Simulation summary

## bare α-quartz SiO2(0001), closed by siloxane bridges, etch step (*O)2SiF2 + HF(g) → (*O)SiF3 + *OH (HF breaking the Si-O back bond; once the site has reacted with 2 HF), 1.44 nm² cell
r²SCAN+rVV10 results
remark: charges from the smooth valence density
Bader charge of the reacting Si atom at the transition state: 3.29 e
Bader charge of the reacting O atom at the transition state: -1.56 e
Bader charge of the reacting F atom at the transition state: -0.79 e
Bader charge of the reacting H atom at the transition state: 0.71 e